First-principles data

Within PBEsol, SnGeO4 in I-4m2 is found to have a calculated energy gap of 1.28 eV.
Nb5Cr3 in P4/mmm was studied in PET-OMat-S (machine-learned potential) (remark: without LO-TO splitting), where its top zone-centre optical mode equals 276 1/cm.
Within PBEsol, In2TiF6 in C2/m is found to have a formation enthalpy of -2.63 eV atom⁻¹.
Within r2SCAN+rVV10, Nb3Ta5 in P4/mmm (remark: doubtful) is found to have a 589 nm reflectivity of 42.73 % and an optical extinction coefficient at a wavelength of 589 nm of 2.268.
Co3Ga in Fm-3m was studied in OFR2, where its mean density of states in a window of roughly ±0.2 eV centred on E_F equals 0.974 states/eV per atom, its mean Fermi speed equals 2.686 10⁵ m/s, its spin polarization ratio near the Fermi energy equals -60.87 % and its max. atomic spin moment m_s equals 1.758 Bohr magnetons.
BaBiCuSe3 in Cmcm (on the lattice of BaBiCuTe3) was studied in HSE06, where its calculated energy gap equals 1.42 eV.
RuCu5 in Cmmm (at 5 GPa) was studied in HSE06, where its cell volume per atom equals 11.9 A^3/atom.
Zr4S5Se2Te in P3m1 was studied in r2SCAN+D3(BJ), where its unit cell dimension a equals 3.633 Å, its lattice parameter c equals 25.48 Å, its density ρ equals 4.623 g/cm³, its mean nearest-neighbour distance equals 2.640 Å, its minimum distance from Se to its nearest neighbors equals 2.692 Å and its longest Se–neighbour distance in the first coordination sphere equals 2.692 Å.
Ti3Ru in P4/mmm was studied in vdW-DF, where its mean density of states in a window of roughly ±0.2 eV centred on E_F equals 1.270 states/eV per atom and its mean Fermi speed equals 2.762 10⁵ m/s.
Within HSE06, VNiSb in Pnma (on the lattice of VNiAs) is found to have a mean density of states in a window of roughly ±0.4 eV centred on E_F of 0.422 states/eV per atom.
Within PBEsol, Hf2Al in I4/mmm is found to have a lowest zone-center optical phonon frequency (negative if imaginary) of 127.9 1/cm.
Within r²SCAN, In2Cu2Hf2Se5S in Pm (+3% uniaxial strain along [100]) is found to have an E_strain of 1.723 meV/atom and a stress along the uniaxial loading direction (positive for tension) of 0.824 GPa.
YSeCl in Pmmn was studied in MN15, where its calculated energy gap equals 4.59 eV.
CoRhAs2 in Pmn2_1 was studied in PET-OMat-S (machine-learned potential), where its G_VRH equals 60.08 GPa, its E_VRH equals 158.8 GPa, its structural energy difference relative to the P21/m form equals 27.41 meV/atom, its isotropic Poisson ratio (VRH) equals 0.322, its longitudinal wave velocity of the polycrystalline aggregate equals 5.116 km s⁻¹ and its polycrystalline transverse sound velocity equals 2.624 km s⁻¹.
Within r²SCAN, Na4CdAs2 in R-3m is found to have a cell volume per atom of 28.3 A^3/atom.
Within CHGNet 0.3.0 (machine-learned potential), HgMg4S5 in I-4 (+1.5% uniaxial strain along [110]) is found to have a cell volume per atom of 24.0 A^3/atom.